DFT results

Within RPBE ΔSCF on r²SCAN+rVV10 geometries, a surface Mo atom (bonded to O and 10 Mo, and to Cl of the adsorbate; 1.1 Å below the adsorbate-free surface's top heavy atom; one of 4 alike) beside reacted MoOCl4 (split into Cl3MoO (on Mo and O) and Cl (on Mo)) on Mo(110)-(2×1) with 0.5 ML of O in threefold hollow sites (0.89 nm⁻² coverage) (remark: its lab check passed, but had no case like this; other products may be lower) is found to have a core-level Mo 3d5/2 binding energy (from the Fermi level, calibrated to one measured line) of 228.01 eV and a core-level Mo 3d5/2 binding-energy shift (relative to the substrate's own line) of 0.11 eV.

Within HSE06 ΔSCF on r²SCAN+rVV10 geometries, a Mo atom (in Cl2HMoO2; bonded to 2 O, H and 2 Cl, and to Ge of the surface) of reacted MoO2Cl2 (split into Cl2MoO (on Ge and H) and O (on Ge and Si)) on Si0.5Ge0.5(100) passivated with OH on the Si end and H on the Ge end of every dimer, switching sides from one dimer to the next in the row (0.82 nm⁻² coverage) (remark: its lab check passed, but had no case like this; one random arrangement of the alloy; its calibration, in a metal, may not carry over; other products may be lower; less sure, as electrons probably drifted into a level that the hole pulls down; less sure for a transition metal in a compound) is found to have a core-level Mo 3d5/2 binding energy (from the vacuum level of the adsorbate-free surface, calibrated to one measured line) of 234.97 eV.

Within PBEsol ΔSCF on r²SCAN+rVV10 geometries, a Mo atom (in C5MoO5; bonded to 5 C and O, and to 2 Al of the surface) of reacted Mo(CO)6 (split into C5MoO5 (on Al and Ru) and CO (on Al and Ru)) on RuAl(110) (clean surface) (1.00 nm⁻² coverage) (remark: its lab check passed, but had no case like this; its calibration, in a metal, may not carry over; other products may be lower; less sure for a transition metal in a compound) is found to have a core-level Mo 3d5/2 binding energy (from the Fermi level, calibrated to one measured line) of 227.48 eV.

A Mo atom (in F5Mo; bonded to 5 F, and to Rh of the surface) of the adsorbed product of the step MoF6 → MoF5* + F* on clean Rh(111) surface (1.01 nm⁻² coverage) was studied in PBEsol ΔSCF on r²SCAN+rVV10 geometries (remark: its lab check passed, but had no case like this; its calibration, in a metal, may not carry over; the product may have lower forms; less sure for a transition metal in a compound), where its core-level Mo 3d5/2 binding energy (from the Fermi level, calibrated to one measured line) equals 230.25 eV.

A Mo atom (in C5MoO5; bonded to 5 C, and to 4 W of the surface) of reacted Mo(CO)6 (split into C5MoO5 (on W) and CO (on W)) on clean W(110) surface (0.88 nm⁻² coverage) was studied in RPBE ΔSCF on r²SCAN+rVV10 geometries (remark: its lab check passed, but had no case like this; its calibration, in a metal, may not carry over; other products may be lower; less sure for a transition metal in a compound), where its core-level Mo 3d5/2 binding energy (from the Fermi level, calibrated to one measured line) equals 227.72 eV.

A Mo atom (bonded to 6 F) of intact adsorbed MoF6 on clean Cu(111) surface (1.14 nm⁻² coverage) was studied in PBEsol ΔSCF on r²SCAN+rVV10 geometries (remark: its lab check passed, but had no case like this; its calibration, in a metal, may not carry over; about the mean of a spin-split line; less sure for a transition metal in a compound), where its core-level Mo 3d5/2 binding energy (from the Fermi level, calibrated to one measured line) equals 229.99 eV.

Within PBEsol ΔSCF on r²SCAN+rVV10 geometries, a Mo atom (in C10H24MoN3; bonded to 3 N, and to O of the surface) of the adsorbed product of the step O-H* + Mo(NtBu)2(NMe2)2 → O-Mo(NtBu)2(NMe2)* + HNMe2 on hydroxylated α-Al2O3(0001) surface with 15.3 bridging OH groups per nm² (0.73 nm⁻² coverage) (remark: its lab check passed, but had no case like this; its calibration, in a metal, may not carry over; the product may have lower forms; less sure for a transition metal in a compound) is found to have a core-level Mo 3d5/2 binding energy (from the vacuum level of the adsorbate-free surface, calibrated to one measured line) of 234.65 eV.

A Mo atom (in MoO2; bonded to 2 O, and to 2 Ru of the surface) of the adsorbed product of the step MoO2Cl* → MoO2* + Cl* (earlier: MoO2Cl2 dissociates at its bond to Cl) on clean Ru(0001) surface (0.99 nm⁻² coverage) was studied in r²SCAN ΔSCF on r²SCAN+rVV10 geometries (remark: its lab check passed, but had no case like this; its calibration, in a metal, may not carry over; the product may have lower forms; less sure for a transition metal in a compound), where its core-level Mo 3d5/2 binding energy (from the Fermi level, calibrated to one measured line) equals 228.71 eV.

Within PBEsol ΔSCF on r²SCAN+rVV10 geometries, a Mo atom (in ClMoO2; bonded to 2 O and Cl, and to Si of the surface) of the adsorbed product of the step Si-H* + MoO2Cl2 → Si-MoO2Cl* + HCl on Si(111), with one H on each top Si atom (coverage 0.87 per nm²) (remark: its lab check passed, but had no case like this; its calibration, in a metal, may not carry over; the product may have lower forms; less sure, as electrons probably drifted into a level that the hole pulls down; less sure for a transition metal in a compound) is found to have a core-level Mo 3d5/2 binding energy (from the vacuum level of the adsorbate-free surface, calibrated to one measured line) of 235.17 eV.

Within r²SCAN ΔSCF on r²SCAN+rVV10 geometries, a Mo atom (in a molecule with no bond to the surface; bonded to 4 N) of intact adsorbed Mo(NMe2)4 on amorphous SiO2 with 4.1 OH groups/nm² (0.69 nm⁻² coverage) (remark: its lab check passed, but had no case like this; one small patch, and a learned potential made the glass; the surface is metastable, as it has a lower form; its calibration, in a metal, may not carry over; at best metastable, as a reacted form is lower; less sure for a transition metal in a compound) is found to have a core-level Mo 3d5/2 binding energy (from the vacuum level of the adsorbate-free surface, calibrated to one measured line) of 234.18 eV.

Within HSE06 ΔSCF on r²SCAN+rVV10 geometries, a Mo atom (bonded to 2 O and 2 Cl, and to O of the surface) of intact adsorbed MoO2Cl2 on hydroxylated w-ZnO(0001) with a bridging OH coverage of 5.6 nm⁻² (0.92 nm⁻² coverage) (remark: its lab check passed, but had no case like this; the slab has an unscreened polarization field; partly dissociated, with a bond stretched by over 18%; the slab's own field lowers the top's lines by roughly 0.2 eV against the substrate's; its calibration, in a metal, may not carry over; a bond of the surface opens; less sure, as electrons probably drifted into a level that the hole pulls down; functionals disagree widely; less sure for a transition metal in a compound) is found to have a core-level Mo 3d5/2 binding energy (from the vacuum level of the adsorbate-free surface, calibrated to one measured line) of 236.22 eV.

A Mo atom (bonded to 2 O and 2 Cl, and to F of the surface) of intact adsorbed MoO2Cl2 on fluorinated monoclinic HfO2(-111) surface (18.3 F/nm²) (0.76 nm⁻² coverage) was studied in r²SCAN ΔSCF on r²SCAN+rVV10 geometries (remark: its lab check passed, but had no case like this; the surface is metastable, as it has a lower form; its calibration, in a metal, may not carry over; a bond of the surface opens; less sure, as electrons probably drifted into a level that the hole pulls down; functionals disagree widely; less sure for a transition metal in a compound), where its core-level Mo 3d5/2 binding energy (from the vacuum level of the adsorbate-free surface, calibrated to one measured line) equals 239.82 eV.